Computed values

HSE06 gives wurtzite AlN co-doped with B (16.7% of cation sites) and Y (16.7% of cation sites) (zero pressure, one Al32B8Y8N48 SQS) an ε⊥(0) relative to c at fixed strain of 10.43 and a static dielectric tensor component ε33 at fixed strain of 12.86.
HSE06 predicts that wurtzite GaN with Ca on 8.33% of the cation sites and Ti on 8.33% of the cation sites (stress-free, one quasi-random Ga40Ca4Ti4N48 cell) (remark: not checked against measurements) has an ε⊥(0) relative to c at fixed strain of 10.34 and a static dielectric tensor component ε33 at fixed strain of 12.77.
r²SCAN gives wurtzite Al0.75Sc0.25N with Ga on 16.7% of the cation sites ((0001) film at 0% biaxial strain, one quasi-random Al28Sc12Ga8N48 cell) (remark: not checked against measurements) an ε⊥(0) relative to c at fixed strain of 9.38 and a static dielectric tensor component ε33 at fixed strain of 12.02.
LDA gives hafnium-doped wurtzite AlN (6.25% of the cation sites) with 2.08% compensating cation vacancies ((0001) film, +3% biaxial strain, one Al44Hf3N48 SQS) (remark: not checked against measurements) an ε⊥(0) relative to c at fixed strain of 9.06 and a static dielectric tensor component ε33 at fixed strain of 11.80.